First-principles data

With r2SCAN+rVV10, we obtain for the band of the Si-O stretch of OH bonded to Si (mixed with the bend of OH bonded to Si; motion of the slab's own bonds; 6 modes per cell) at the reacting site before the step O-H* + SiMe2(NMe2)2 → O-SiMe2(NMe2)* + HNMe2 on (101) surface of α-cristobalite SiO₂ with 4.9 Q³ silanols/nm² (1.6 nm² cell) (remark: such values missed their lab check in r2SCAN+rVV10) a minimum harmonic wavenumber among the band's modes of 890 cm^-1, a position of the band's highest-lying mode in the harmonic approximation of 957 cm^-1, a harmonic vibrational frequency for an electric field normal to the surface of 924 cm^-1 and a harmonic wavenumber ν̃ probed by an in-plane electric field of 911 cm^-1.
Calculations on the band of the symmetric C-H stretch of CH3 bonded to In (2 modes per cell) at the reacting site after the step InMe3 → InMe2* + Me* on clean Rh(111) (1.0 nm² cell) with r2SCAN+rVV10 (remark: such values missed their lab check in r2SCAN+rVV10; the product may have lower forms) yield a minimum harmonic wavenumber among the band's modes of 3006 cm^-1 and a position of the band's highest-lying mode in the harmonic approximation of 3017 cm^-1.
Calculations on the band of the wag of CH2 bonded to C and N (mixed with the umbrella of CH3 bonded to C; 2 modes per cell) at the reacting site before the step O-H* + O-SiH2(NEt2)* → (O)2SiH2* + HNEt2 (earlier: SiH2(NEt2)2 binds at O-H and loses NEt2 as HNEt2) on a-InGaZnO₄ (6.9 OH/nm²) (1.2 nm² cell) with r2SCAN+rVV10 (remark: such values missed their lab check in r2SCAN+rVV10; one small patch, and a learned potential made the glass) yield a minimum harmonic wavenumber among the band's modes of 1368 cm^-1 and a position of the band's highest-lying mode in the harmonic approximation of 1399 cm^-1.
With r2SCAN+rVV10, we obtain for the band of the umbrella of CH3 bonded to Si (2 modes per cell) at the reacting site after the step SiMe3(NMe2) → SiMe3* + NMe2* on clean β-Si₃N₄(0001) surface (1.5 nm² cell) (remark: such values missed their lab check in r2SCAN+rVV10; the product may have lower forms) a minimum harmonic wavenumber among the band's modes of 1271 cm^-1, a position of the band's highest-lying mode in the harmonic approximation of 1286 cm^-1, a harmonic vibrational frequency for an electric field normal to the surface of 1286 cm^-1 and a harmonic wavenumber ν̃ probed by an in-plane electric field of 1273 cm^-1.
Calculations on the band of the skeletal bend at N bonded to two C, Ru and Ti (2 modes per cell) at the reacting site after the step Ti(NMe2)4 → Ti(NMe2)3* + NMe2* on clean Ru(0001) (1.0 nm² cell) with r2SCAN+rVV10 (remark: such values missed their lab check in r2SCAN+rVV10; the product may have lower forms) yield a minimum harmonic wavenumber among the band's modes of 451 cm^-1 and a position of the band's highest-lying mode in the harmonic approximation of 461 cm^-1.
With r2SCAN+rVV10, we obtain for the band of the symmetric C-H stretch of CH3 bonded to Si (3 modes per cell) at the reacting site after the step SiMe3(NMe2) → SiMe3* + NMe2* on clean Au(111) (1.2 nm² cell) (remark: such values missed their lab check in r2SCAN+rVV10; the real surface's full reconstruction is left out; the product may have lower forms) a minimum harmonic wavenumber among the band's modes of 2987 cm^-1 and a position of the band's highest-lying mode in the harmonic approximation of 2996 cm^-1.
Calculations on the band of the C-H stretch of CH bonded to two C and Ru (4 modes per cell) at the reacting site after the step O-H* + Ru(EtCp)(dmpd) → O-Ru(EtCp)* + Hdmpd (dmpd = 2,4-dimethylpentadienyl) on hydroxylated (1̄11) surface of monoclinic HfO₂ with 2.3 terminal OH/nm² and 2.3 bridging OH/nm² (1.3 nm² cell) with r2SCAN+rVV10 (remark: such values missed their lab check in r2SCAN+rVV10; the product may have lower forms) yield a minimum harmonic wavenumber among the band's modes of 3170 cm^-1 and a position of the band's highest-lying mode in the harmonic approximation of 3220 cm^-1.
With r2SCAN+rVV10, we obtain for the band of the symmetric C-H stretch of CH3 bonded to C (6 modes per cell) at the reacting site after the step Si-H* + Mo(NtBu)2(NMe2)2 → Si-Mo(NtBu)2(NMe2)* + HNMe2 on 2×1-reconstructed (100) face of silicon with one hydrogen atom chemisorbed on every dimer atom (1.2 nm² cell) (remark: the product may have lower forms) a minimum harmonic wavenumber among the band's modes of 3009 cm^-1 and a position of the band's highest-lying mode in the harmonic approximation of 3018 cm^-1.
Calculations on the band of the antisymmetric N-C stretch of CH3 bonded to N (3 modes per cell) at the reacting site after the step Si-H* + Hf(NMe2)4 → Si-Hf(NMe2)3* + HNMe2 on Si0.5Ge0.5(100)-(2×1), with one H on each dimer atom (1.2 nm² cell) with r2SCAN+rVV10 (remark: one random arrangement of the alloy; the product may have lower forms) yield a minimum harmonic wavenumber among the band's modes of 1175 cm^-1 and a position of the band's highest-lying mode in the harmonic approximation of 1191 cm^-1.
With r2SCAN+rVV10, we obtain for the band of the antisymmetric deformation of CH3 bonded to C (2 modes per cell) at the reacting site before the step Et* + H* → C2H6 (earlier: C2H6 dissociates at a bond to H) on clean Ir(111) (1.0 nm² cell) (remark: such values missed their lab check in r2SCAN+rVV10) a minimum harmonic wavenumber among the band's modes of 1435 cm^-1 and a position of the band's highest-lying mode in the harmonic approximation of 1452 cm^-1.
Calculations on the band of the symmetric C-H stretch of CH3 bonded to Si (2 modes per cell) at the reacting site after the step O-H* + O-SiMe2(NMe2)* → (O)2SiMe2* + HNMe2 (earlier: SiMe2(NMe2)2 binds at O-H and loses NMe2 as HNMe2) on hydroxylated α-Al2O3(0001), with 15.3 bridging OH per nm² (1.4 nm² cell) with r2SCAN+rVV10 (remark: such values missed their lab check in r2SCAN+rVV10; the product may have lower forms) yield a minimum harmonic wavenumber among the band's modes of 3001 cm^-1 and a position of the band's highest-lying mode in the harmonic approximation of 3008 cm^-1.
With r2SCAN+rVV10, we obtain for the band of the symmetric Ge-F stretch of F bonded to two Ge (6 modes per cell) on fluorinated rutile GeO2(110), with 5.6 terminal F and 5.6 bridging F per nm² (1.1 nm² cell) (remark: such values missed their lab check in r2SCAN+rVV10) a minimum harmonic wavenumber among the band's modes of 509 cm^-1 and a position of the band's highest-lying mode in the harmonic approximation of 541 cm^-1.